With BLYP, we obtain for CdZn₃O₄ [P3m1, #156] (remark: doubtful: it includes the strain energy of another functional's geometry) an E_f of -1.57 eV/atom. Calculations on Na₄Ga₄SSe₇ [P3m1, #156] with DFT-r2SCAN yield a near-Fermi-level density of states (DOS, window half-width ≈ 0.4 eV) of 0.814 states/eV per atom. Calculations on Sr₂ZrTiO₆ [P4/mmm, #123] with DFT-PBEsol yield a unit cell dimension a of 5.664 Å, a unit-cell parameter c of 4.041 Å, a volumetric mass density of 5.255 g/cm^3 and a mean distance to the closest neighbouring atom of 2.142 Å. With PBE+U, we obtain for LiMnZrF7 [Cmcm] a unit cell dimension a of 6.799 Å, a length of lattice vector b of 10.59 Å and a unit-cell parameter c of 8.214 Å. Calculations on GeO2 [C2221] (+1% biaxial strain in the (001) plane) with DFT-PBEsol (remark: doubtful) yield a harmonic mean of the directional hole effective masses of 4.059 mₑ. With PW91, we obtain for GeHfO4 [P-6m2] a conduction-band effective mass of 0.95 mₑ. Calculations on Mg₂SnTe₃ [Immm, #71] with MACE-MPA-0+D3(BJ) (machine-learned potential) yield a bulk modulus of 46 GPa. Calculations on Tl2AuCuO2 [C2/m] with DFT-PBEsol yield an E_f of -0.37 eV/atom. With PET-OMat-S (machine-learned potential), we obtain for Fe8Co7Ni [P4/mmm] (-3% biaxial strain in the (001) plane, other dimensions held) a strain energy of 18.14 meV atom⁻¹ and a ⟨σ∥⟩ (tension positive) of -4.998 GPa. With DFT-PBE, we obtain for La₂ZrN₂S₂ [P-6m2, #187] a cell volume per atom of 20.7 Å³/atom. Calculations on Rb₃MnGe₂O₇ [C2/c, #15] with PBE+U yield a unit cell dimension a of 9.031 Å, a length of lattice vector b of 18.38 Å, a unit-cell parameter c of 7.232 Å and a conventional unit-cell parameter β of 122.9 deg. Calculations on TaLiS2 [P63/mmc] with DFT-PBE yield a cell volume per atom of 18.8 Å³/atom.